[r2SCAN] In1 O6 Sr2 Te1 (P2₁/c): spectral position of the reflectivity minimum = 450 nm, reflectivity at the dip = 8 %
[r2SCAN+rVV10] In₃SbTe₂ (IST) (P-3m1), 121Sb Mössbauer effect: Sb IS vs. InSb = -0.61 mm/s, Sb Mössbauer quadrupole coupling constant e²qQ = -0.36 mm/s
[r2SCAN+rVV10] Cl6 Mg1 Tl4 (R-3c): V/N = 28 Å^3/atom
[r2SCAN] Cs1 F6 Pb1 Rh1 (Imma): number of 5p electrons per cesium atom in filled states = 6.0, Cs 5p-band center vs. VBM (occupied states) = -6.66 eV, number of 6s electrons per lead atom in filled states = 1.9, Pb 6s-band center vs. VBM (occupied states) = -5.65 eV, number of 6p electrons per lead atom in filled states = 0.7, Pb 6p-band center vs. VBM (occupied states) = -4.44 eV